Computed values

- HfO2 [Pca21], C on O's site next to La on Hf's site, in its lowest form at each charge: hybrid DFT (HSE06) (remark: not checked against measurements) ε(+1/0) − Ev 3.23 eV, linear pressure coefficient of ε(+1/0) − E_VBM 0 meV/GPa, ∂(E_CBM − ε(+1/0))/∂P 9 meV/GPa
- alpha-Al2O3 [R-3c], Ge on Al's site next to Ge on Al's site, charge -1, spin 1/2, about C1 symmetry, nucleus: Al with 6 O at 1.82 to 1.99 Å, 2.85 Å from the atom with the most spin: r²SCAN on HSE06 geometries (remark: this charge is never the stable one) ²⁷Al CQ 3.10 MHz, net spin within the atom's Voronoi cell -0.002 electrons
- 4H-SiC, silicon antisite on the carbon site adjacent to a silicon antisite on the carbon site, 4H polytype, charge 0, Cs symmetry, local vibrational mode: the highest of 5, in a phonon gap: DFT (r2SCAN) fractional contribution of a nearby silicon atom to the kinetic energy of the mode (4th highest of 4 such contributions) 0.03, tilt of the defect Si atom's oscillation direction away from the c-axis 60 °
- wurtzite GaN, arsenic dopant on a nitrogen site adjacent to a beryllium dopant on a gallium site, charge 0, spin 1/2, about Cs symmetry, nucleus: Ga with 4 N at 1.94 to 1.95 Å, 4.77 Å from the atom with the most spin, mean of 2 alike: PBEsol on HSE06 geometries net spin within the atom's Voronoi cell 0.010 electrons
- Si3Ge (P-4m2) with Ga on 1.56% of the Ge sites (1.9×10²⁰ cm⁻³), ordered alloy, periodic array of neutral dopants, at the undoped r2SCAN lattice, no spin-orbit coupling: TASK on r²SCAN geometries (remark: not checked against measurements) depth of the Fermi level below the VBM 0.130 eV, Fermi level position below the conduction band minimum 0.857 eV
- w-AlN, vanadium dopant on an aluminum site, charge -1, spin 3/2, about C1 symmetry, nucleus: Al with 4 N at 1.84 to 1.90 Å, 3.13 Å from the atom with the most spin: r²SCAN on HSE06 geometries (remark: the isotropic part lacks core polarization) ²⁷Al isotropic hyperfine coupling constant 8.47 MHz, axial part b of the aluminum-27 hyperfine interaction (A∥ = A_iso + 2b) 0.64 MHz
- ordered Hf₀.₅Zr₀.₅O₂ [Pc, monoclinic], aluminum dopant on a zirconium site adjacent to an yttrium dopant on a zirconium site, chemically ordered alloy, most stable configuration at every charge state: DD-r²SCAN (remark: the pair may not be bound; not checked against measurements) relaxation volume in charge state -2 with the Fermi level at the valence band maximum 4.3 Å³, relaxation volume at charge -2, Fermi level at the bottom of the conduction band 0.0 Å³, rate of change of the formation energy with equibiaxial tensile strain in (001), charge -2, Fermi level at the top of the valence band -73 meV/%, formation energy strain slope, uniaxial tension ∥ [100], q = -2, EF − E_VBM = 0 -6 meV/%
- amorphous InGaZnO_x (In/Ga/Zn molar ratio 1/1/2), O atom (bonded to 1 Ga and 2 Zn; 3.03 Å from the defect) at an O vacancy holding one H (charge +1; as H on metal; the missing O was bonded to 1 In, 1 Ga and 2 Zn; nearest metals Ga at 1.8 Å, Zn at 2.2 Å, In at 2.5 Å, Zn at 2.9 Å and Ga at 3.2 Å): DFT (r2SCAN) (remark: not checked against measurements; a learned potential made the glass; without the cell's charged background, about 0.2 eV higher per unit of positive charge; with the core hole its sign may differ) ΔEB(O 1s, initial state) with respect to the pristine-film O average -0.17 eV, defect-induced initial-state shift in the O 1s binding energy of the same atom 0.11 eV
- (2×2)-O/Ru(0001) (0.25 ML, hcp hollow), surface Ru atom (bonded to 9 Ru, and to F of the adsorbate; 1.2 Å below the adsorbate-free surface's top heavy atom) beside intact adsorbed CH3F, θ = 0.99 nm⁻²: r²SCAN+rVV10 shortest Ru-Ru bond distance 2.57 Å, d_max(Ru–Ru) 2.71 Å, r(Ru_surf–F_ads) 2.33 Å
- As vacancy near the interface of pseudomorphic Al₀.₂₅Ga₀.₇₅As on GaAs(001), 5.0 Å from interface 1 on the Al₀.₂₅Ga₀.₇₅As side, at a site with 1 Al and 3 Ga nearest neighbours: HISS (remark: one site in one model; a metastable level in HSE06; includes a wider rearrangement of the stack; not converged with the cell's size; the same calculation in HSE06 missed its lab check) energy of the -1/-2 transition level relative to the valence-band edge of GaAs 1.40 eV
- MgZnO2 (Pmc21) with Nb on 6.25% of the Mg sites (1.3×10²¹ cm⁻³), ordered alloy, periodic array of neutral dopants, at the undoped r2SCAN lattice, no spin-orbit coupling: HSE06 on r²SCAN geometries (remark: not checked against measurements; unreliable, as the coarse k-mesh may polarize the carriers falsely) minority-spin VBM minus majority-spin VBM 0.008 eV, minority-minus-majority spin splitting of the conduction band minimum (CBM) 0.065 eV
- HfN [Fm-3m], free-standing 0.62 nm diameter [100] nanowire, 12 atoms per repeat, as Hf6N6: DFT (r2SCAN) (remark: this method missed its lab check on elements' work functions) work function 2.74 eV
- the reaction Ir(C2H4)2(Cp)* → Ir(C2H4)2* + (Cp)* on Ir(211) precovered with 7.7 NH per nm², 1.82 nm² cell: optB88-vdW//rev-vdW-DF2 (remark: the same calculation in rev-vdW-DF2 missed its lab check on clean surfaces' barriers) Ea,app (from the gas-phase reactant) -0.64 eV, change in transition-state energy from the clean surface, with both energies relative to the gas 4.06 eV
- clean rhenium (0001) surface, reaction W(CO)6 → W(CO)5* + CO* (dissociative adsorption), surface cell area 1.05 nm²: r²SCAN+rVV10 zero-point energy correction to the adsorption energy before reaction -0.10 eV, ΔE_ZPE of the product state, referenced to the separated reactants -0.07 eV
- otherwise hydrogen-terminated Si(110) surface, band of the rock of GeH3 bonded to Si (mixed with the motion of the slab's own bonds; 4 modes per cell) at the reacting site after the step Ge2H6(g) → GeH3* + GeH3* (at two top atoms that face each other across a trough (bare Si and bare Si)), 1.3 nm² supercell: r²SCAN+rVV10 (remark: the product may have lower forms; less sure, as it couples to atoms that were held) ω_harm (intensity-weighted mean) 482 cm-1, ω_harm (D in place of H) 390 cm-1
- TiN [Fm3̄m, cubic], open step (edge ∥ [112̄]) on the (111) surface (N termination), unreconstructed monolayer-height step, vicinal (243), L = 8.9 Å, edge termination ranked second in PBEsol energy at midway μ, lowest-coordinated atom 2-fold N, no excess or deficit of atoms, the N atom having 2 neighbours inside 2.53 Å: DFT-PBEsol displacement u⊥ from the bulk lattice site (normal to the vicinal plane, positive outwards) -0.20 Å, mean bond-length relaxation (d − d_bulk)/d_bulk -14.9 %
- GaSb:Zn (F-43m, N_Zn = 5.5×10²⁰ cm⁻³, 3.12% of Ga sites), neutral dopants in a periodic supercell, lattice constants fixed at the undoped r2SCAN+rVV10 values, without SOC: LAK on r²SCAN geometries (remark: not checked against measurements) band velocity at the Fermi surface normalized to the undoped band's (corrected for the dopant array's band folding) 1, retained spectral weight (unfolded band, Fermi surface) 97 %, projection of the band onto Zn atoms at the Fermi surface 1.5 %, percentage contribution of the replaced atom to the undoped band at the Fermi level 0.8 %
- amorphous indium gallium oxide with an atomic In:Ga ratio of 2:1, O atom (bonded to 2 In and 2 Ga; 2.52 Å from the defect) at interstitial H (charge -1; as H on metal; nearest metals Ga at 1.7 Å, In at 1.9 Å, In at 2.9 Å, In at 3.2 Å and Ga at 3.6 Å): HSE06 on r²SCAN geometries (remark: such values missed their lab check; a learned potential made the glass; usually not the lowest form at this charge) ¹⁷O quadrupole coupling C_Q (eQV_zz/h) -2.21 MHz
- aqueous [WF₃(OH)(H₂O)₂] complex, S = 1 state in an octahedral environment: B3LYP-D4/C-PCM with no outer waters largest harmonic vibrational wave number ν̃ 3806 cm-1
- gas-phase reaction Sc(OMe)3 → Sc(OMe)2 + OMe: PBE0-D3(BJ) (remark: not checked against measurements) reaction entropy ΔSr (298 K, 1 bar) 160 J/(mol K)
- gaseous MnH, name: manganese monohydride: binary-encounter-Bethe (BEB) theory on G0W0 levels//ωB97X-D3(BJ) (remark: not checked against measurements; a ground state's spin is unsure) total electron-impact ionization cross section at 50 eV 4.86 Å², total electron-impact ionization cross section at 70 eV 4.86 Å², total electron-impact ionization cross section at 100 eV 4.63 Å², total electron-impact ionization cross section at 200 eV 3.74 Å², total electron-impact ionization cross section at 500 eV 2.33 Å², total electron-impact ionization cross section at 1000 eV 1.46 Å²
- a single Pt adatom at a B step (with a triangular microfacet) of Zn(0001): r²SCAN+rVV10 (remark: this method missed its lab check on barriers) hopping activation energy on the upper side of the step, on the terrace 0.018 eV
- amorphous InGaZnO4 (cooled at 270 K/ps), H atom (of a hydroxyl; nearest O at 0.979 and 2.06 Å; its O has Zn at 1.94 Å (which has 4 O), Zn at 2.03 Å (4 O), In at 2.49 Å (4 O)) at interstitial H (charge -1; as a hydroxyl; nearest metals Zn at 2.3 Å, Zn at 2.4 Å, In at 3.0 Å, Ga at 3.0 Å and In at 3.0 Å): DFT (r2SCAN) (remark: such values missed their lab check, which had only other elements; a learned potential made the glass; metals trap two of the electrons, and in HSE06 such forms are almost never as stable as charge +1) ²H C_Q 0.257 MHz, asymmetry parameter η of the electric field gradient tensor 0.02
- CH3CH(CH2)CH3 adsorbed on Al-terminated θ-CuAl2(001) precovered with 2.7 (Cp) per nm², 1.83 nm² surface supercell: rev-vdW-DF2 (remark: the layer rearranges into a higher form than its reference, and a lower one may exist) shortest C–Al bond length between adsorbate and surface 2.03 Å, longest C-C bond length in the adsorbate 1.54 Å